DFT results

BaAu₂GaGe (I4̄m2), biaxial ε∥ = -1.5%, (110) plane
functional: PBEsol
density of states N(E) averaged over approximately EF ± 0.2 eV: 0.458 states/eV per atom
strain energy per atom: 2.212 meV per atom
mean in-plane stress (negative in compression): -0.988 GPa

Ta3Al5 (Pmmm)
functional: PBEsol
density of states N(E) averaged over approximately EF ± 0.2 eV: 0.498 states/eV per atom
G_Hill: 77.75 GPa
Young's modulus E in the Hill approximation: 198.8 GPa
Poisson's ratio (Hill): 0.279
longitudinal wave velocity of the polycrystalline aggregate: 5.367 km/s
isotropic aggregate VS: 2.973 km/s

TiGe (Cmcm)
functional: HSE06
calculated bandgap: 0.0 eV

CuAu₂SbSe₄ (I4̄)
functional: PBEsol
cell volume per atom: 25 A^3/atom

Rb₂PtS₂ (Immm)
functional: r2SCAN
static dielectric constant ε0: 8

Cu₃In₃SeS₅ (P31m)
functional: HSE06
calculated bandgap: 0.0 eV

Lu4Au3Li (P4/mmm)
functional: PBEsol
formation enthalpy: -0.6 eV atom⁻¹

MgIn₂GeN₄ (Pm)
functional: mBEEF
calculated minimum direct band gap: 0.717 eV

Rh₄Fe (I4/m)
functional: AM05
remark: not the ground state
density of states N(E) averaged over approximately EF ± 0.2 eV: 1.248 states/eV per atom
spin polarisation near the Fermi level: 5.93 %
highest spin magnetic moment among all atomic sites: 2.945 μ_B

MgZn₂O₃ (Immm)
functional: r2SCAN+rVV10
formation enthalpy: -2.1 eV atom⁻¹

Mg2Zn3O5 (Cm)
functional: HSE06
lowest Γ-point phonon frequency excluding acoustic modes (imaginary reported as negative): 114.1 cm⁻¹

Mn₂SnS₄ (Cmmm)
functional: HSE06
calculated bandgap: 1.6 eV

InGaSe2I2 (Cm), +1.5% biaxial strain in the (010) plane
functional: LDA
remark: without LO-TO splitting
highest-frequency Γ mode without LO–TO splitting: 260 cm⁻¹

TaNb₄ (I4/mmm), cell parameters taken from TaMo₄
functional: PBEsol
density of states N(E) averaged over approximately EF ± 0.2 eV: 1.295 states/eV per atom
ħω_p (directional average): 9.140 eV
ħω_p,ab: 9.197 eV
Drude plasma energy ħω_p along the c axis: 9.027 eV
bulk resistivity × MFP, directional mean: 4.110 10⁻¹⁶ Ω m²
ρλ perpendicular to the c-axis: 4.017 10⁻¹⁶ Ω m²

Ti₂TaSb (P4/mmm), cell parameters taken from Ti₂TaBi
functional: r2SCAN
average nearest-neighbor distance: 2.906 angstrom
average Sb-site bond length (10 nearest neighbors): 2.958 angstrom

CsLuO2 (P63/mmc)
functional: r2SCAN
cell volume per atom: 18 A^3/atom

CsKRb₂Te₂ (P3̄m1)
functional: PET-OMAD-S+D3(BJ) (machine-learned potential)
second-order elastic constant C44: 9.33 GPa
Poisson's ratio (Hill): 0.277
longitudinal wave velocity of the polycrystalline aggregate: 2.619 km/s
isotropic aggregate VS: 1.455 km/s
Debye temperature from elastic constants: 143.9 K

KLa₂FeO₆ (R3̄)
functional: PBEsol
Debye temperature from elastic constants: 287.2 K

Ti₃ZnB₄ (Pmmm)
functional: r2SCAN
resistivity ρ at 300 K: 17 μΩ cm

KAlS₂ (I4̄m2)
functional: MACE-MPA-0 (machine-learned potential)
bulk modulus K: 40 GPa

CsGeSbBr₆ (P312)
functional: r2SCAN
calculated minimum direct band gap: 3.051 eV

Pd₃Zn (P6̄m2)
functional: PBEsol
formation enthalpy: -0.2 eV atom⁻¹

TiSn₂Se₆ (C2/m)
functional: LDA
density of states N(E) averaged over approximately EF ± 0.2 eV: 0.300 states/eV per atom

VRuGe (P6̄m2)
functional: r2SCAN
lowest Γ-point phonon frequency excluding acoustic modes (imaginary reported as negative): 82.34 cm⁻¹